First-principles data

| Crystal | Space group | Case | Method | Calculated energy band gap [eV] |
|---|---|---|---|---|
| CaAgSb | Pnma | +1% biaxial strain in the (001) plane | MVS | 0.56 |